According to HSE06-D3(BJ)//r2SCAN+rVV10, the reaction F* + MoOCl4 → Cl* + MoOFCl3 on amorphous Al2O3 bearing 7.2 fluorine atoms per square nanometer (1.11 nm² cell) (remark: r2SCAN+rVV10 missed its lab check on barriers; a lower path may exist; one patch of a glass that a learned potential made; the slab has a lower form) has a transition-state energy relative to the separated reactants of -0.36 eV.